Simulation summary

| Formula | Symmetry | Functional | Highest polar longitudinal frequency [cm-1] |
|---|---|---|---|
| Ba5Re3O15Br | P63cm | r²SCAN | 945 |
| Sn(PO4)F | Pnma | r²SCAN | 1203 |
| Zn3Mo2O9 | P21/m | r²SCAN | 1005 |
| Sr5CaS6 (strontium calcium sulfide) | C2/m | r²SCAN and r²SCAN+rVV10 | 304 |